Calculated properties

Crystal & Space group & System & Functional & Result \\
\hline
CoPd2Pt & Cm & - & DFT (PBEsol) & electronic density of states near the Fermi level (within about 0.2 eV) 1.138 states/eV per atom; Fermi-surface average of v_F 2.899 10⁵ m/s; near-E_F spin polarization -53.65 %; max. atomic spin moment m_s 2.084 μB \\
CaAl2ZrO6 & P4/mmm & - & DFT (PBEsol) & electron effective mass 0.59 m₀ \\
zinc blende TaC & - & +4.5% shear, axes [001] and [110] & DFT (PBEsol) & mean nearest-neighbour distance 2.064 Å; shortest C nearest-neighbour distance 2.064 Å; longest C–neighbour distance in the first coordination sphere 2.087 Å \\
Zr3Ag & Pm-3m & -1.5% equibiaxial strain in (001) & MACE-MPA-0 (machine-learned potential) & energy relative to the unstrained structure 1.652 meV atom⁻¹; mean in-plane stress σ_∥ (positive = tensile) -0.874 GPa \\